In/Al(100), single adatom at a close-packed step by r²SCAN+rVV10 (remark: this method missed its lab check on metal adatoms) → adatom adsorption energy at the lower step edge, referenced to the isolated atom (negative if bound) -2.889 eV
AlN, Co-on-Al substitution (Co_Al), net spin 5 μB at charge +1 and 4 μB at charge 0 by DD-r²SCAN (remark: such barriers missed their lab check, and real ones can be far lower) → ΔE_b for hole capture, q = 0 (classical, from potential energy curves along the configuration coordinate) 0.09 eV, Marcus barrier for hole capture in charge state 0 0.08 eV